Computed values

Calculations on the (0001) PuCl₃ surface (P6₃/m, #176) (4.2 Å thick) with DFT (r2SCAN) yield a net magnetic moment μ of 1.25 μB/atom.
With DFT-PBEsol, we obtain for NaLiTiCrSe4 (P2/m) a net magnetic moment μ of 0.49 μB/atom.